Pb$_3$Se$_2$Te (space group C2/m), (001) biaxial strain, ε = +1%
functional: HSE06@PBE
computed smallest direct gap: 0.547 eV

Ga$_6$P$_5$As (space group Pmm2)
functional: r2SCAN meta-GGA
computed band gap: 1.72 eV

In$_2$SeS (space group Pm), (001) biaxial strain, ε = -2.4%
functional: PBE+D3(BJ)
lattice constant a: 6.687 Å
lattice constant b: 3.864 Å
lattice constant c: 16.81 Å
density: 5.252 g/cm³
mean distance to the nearest neighbour: 2.563 Å
shortest distance from S to its first shell of neighbours: 2.521 Å

NaLaHfSnO$_6$ (space group I-4), [110] axis strained uniaxially by -1.6%
functional: PET-OMAD-S (machine-learned potential)
energy relative to the unstrained cell: 2.243 meV/atom
uniaxial stress, positive in tension: -3.706 GPa

NaZnP (space group P63mc)
functional: DFT (PBEsol)
density: 3.008 g/cm³
mean distance to the nearest neighbour: 2.490 Å
lattice constant a: 4.004 Å
lattice constant c: 9.492 Å
mean distance from the Zn site to its 3 nearest neighbours: 2.317 Å

AgZn$_2$InSe$_4$ (space group I-42m)
functional: SevenNet-0 (machine-learned potential)
bulk modulus: 48 GPa

YRu3Al2 (space group P6/mmm)
functional: revPBE
volume: 17.4 Å³ per atom

Mn$_2$PAs (space group P-6m2)
functional: RPBE
density of states within about 0.2 eV of the Fermi level: 0.640 states/eV per atom
mean Fermi velocity: 3.306 10⁵ m/s
spin polarisation near the Fermi level: -32.13 %
largest spin moment on one atom: 2.773 μB

MnGaAlS4, sheet
functional: DFT (PBE)
remark: not the ground state
lattice constant a: 3.694 Å
mean distance to the nearest neighbour: 2.323 Å
height between the outermost atoms: 9.182 Å
shortest distance from Al to its first shell of neighbours: 2.201 Å
longest distance from Al to its first shell of neighbours: 2.340 Å

molybdenum (space group Im-3m)
functional: DFT (PBEsol)
elastic constant C44: 111.2 GPa
Poisson's ratio (Hill average): 0.302
longitudinal speed of sound in a polycrystal: 6.656 km/s
transverse speed of sound in a polycrystal: 3.542 km/s
elastic Debye temperature: 474.1 K
observed: C44 110 GPa (single crystal, 293 K, ultrasonic), Poisson's ratio 0.293 (bcc, 298 K), longitudinal speed of sound 6250 m/s (298 K), transverse speed of sound 3350 m/s (bcc), Debye temperature 379 K (calorimetric)

WSiC2 (space group Pmn21), +2.25% biaxial strain in the (010) plane
functional: DFT (PBEsol)
lattice constant a: 3.153 Å
lattice constant b: 6.503 Å
lattice constant c: 4.591 Å
density: 8.325 g/cm³
mean distance to the nearest neighbour: 1.930 Å
shortest distance from C to its first shell of neighbours: 1.899 Å

calcia, freestanding sheet
functional: SCAN
computed band gap: 2.90 eV

GeSb2Se4, sheet
functional: DFT-LDA
remark: doubtful: the gap is so narrow that the bands may be crossed or inverted
computed band gap: 0.05 eV

Li8TiO6 (space group P63cm)
functional: rigid-ion Morse (force field)
shear modulus (Hill average): 37.56 GPa
Young's modulus (Hill average): 100.5 GPa
elastic constant C11: 144.9 GPa
elastic constant C12: 83.06 GPa
elastic constant C13: 75.52 GPa
elastic constant C33: 173.8 GPa

Ti$_3$Mo$_3$C$_2$N$_4$ (space group P-3m1)
functional: r2SCAN meta-GGA
formation energy: -0.70 eV per atom

molybdenum diarsenide (space group C2/m), using the NbAs$_2$ cell parameters
functional: r2SCAN+rVV10
density of states within about 0.2 eV of the Fermi level: 0.422 states/eV per atom

Cs$_2$BrI (space group P4/mmm), (001) biaxial strain, ε = -1.5%
functional: MACE-MPA-0 (machine-learned potential)
volume: 45.3 Å³ per atom

Ba$_2$ZrTiS$_6$ (space group P-3m1), (11-20) biaxial strain, ε = -2.4%
functional: rev-vdW-DF2
energy relative to the unstrained cell: 9.755 meV/atom
mean in-plane stress, positive in tension: -2.619 GPa

GaAlN$_2$ (space group I4$_1$/amd)
functional: LAK
computed smallest direct gap: 3.009 eV

HfSeS (space group P-3m1), +3% biaxial strain in (0001), no Poisson relaxation
functional: LDA (VWN)
hole mass (harmonic mean over directions): 0.261 m_e

Cu$_2$Fe$_2$PAs (space group P4mm)
functional: DFT (PBEsol)
density of states within about 0.2 eV of the Fermi level: 0.725 states/eV per atom
spin polarisation near the Fermi level: 5.52 %
largest spin moment on one atom: 1.005 μB

W$_2$S$_3$Te (space group Imm2)
functional: MACE-MPA-0+D3(BJ) (machine-learned potential)
volume: 19.6 Å³ per atom

GaBAsSb (space group P3m1)
functional: DFT-LDA
lowest optical phonon at the zone centre (negative if imaginary): 30.87 cm⁻¹

TiMoN$_2$ (space group P6$_3$/mmc)
functional: r2SCAN meta-GGA
density of states within about 0.2 eV of the Fermi level: 0.581 states/eV per atom